First-principles data

[PW6B95-D3(BJ)//ωB97X-D3(BJ)] homogeneous gas reaction in which MoHCl3 and SiH4 swap ligands to yield MoH2Cl2 and SiH3Cl (remark: not checked against measurements): ΔH‡ (298 K, triplet path, vs. separated reactants) = 83.9 kJ/mol